FeCoBe2 (space group I4/mmm, tetragonal) was studied in r2SCAN, where its atomic volume equals 9 A^3/atom.

Y3Zn2N4 (space group R-3m, rhombohedral) (spin-orbit: if heavy) was studied in r2SCAN, where its phonon-limited resistivity at room temperature along the most conductive direction (r2SCAN, with any spin-orbit correction) equals 14.27 μΩ·cm, its resistivity anisotropy ρ_max/ρ_min (r2SCAN, with any spin-orbit correction) equals 29.02, its electrical resistivity due to phonon scattering at 77 K in the Ziman approximation, using r2SCAN with any correction for spin-orbit interaction equals 1.27 μΩ·cm, its relative temperature coefficient of the electron-phonon resistivity, d(ln ρ)/dT, at room temperature equals 0.460 % per K, its Drude relaxation time at room temperature (r2SCAN, with any spin-orbit correction) equals 19.1 fs and its ω_p (r2SCAN + SOC correction, if any) equals 3.49 eV.

RaNiO3 (space group P63/mmc, hexagonal) (temperature: 300, mass of: Ra, mass: 39.0) was studied in Boltzmann equation in r2SCAN+U, with Ra's mass set to 39, where its off-diagonal fraction of the phonon thermal conductivity at room temperature in an r2SCAN+U BTE calculation with the mass of one atomic species changed equals 2.55 %, its relative contribution of four-phonon processes to the scattering of heat-carrying modes at room temperature, from the r²SCAN+U Boltzmann transport equation with the atomic mass of one element modified equals 14.0 %, its mean free path above which phonons carry half of the heat at room temperature (Boltzmann transport equation, r²SCAN+U, altered mass for one element) equals 23.3 nm, its κ_lat(300 K) along the a axis from the BTE with r2SCAN+U force constants and mass substitution on one element equals 5.82 W m⁻¹ K⁻¹, its lattice thermal conductivity along the b axis at room temperature (BTE, r2SCAN+U) with the atomic mass of one element modified equals 5.82 W m⁻¹ K⁻¹ and its c-axis lattice thermal conductivity at room temperature from the Boltzmann transport equation in r2SCAN+U with the atomic mass of one element modified equals 39.99 W m⁻¹ K⁻¹.

Within r2SCAN, for the best-conducting or the mean polarisation, Li5Tl2 (space group R-3m) (remark: above a zero of ε1 at 2.78 eV that is too damped to count) is found to have a lowest plasmon energy (best-conducting or mean polarization) of 10.36 eV.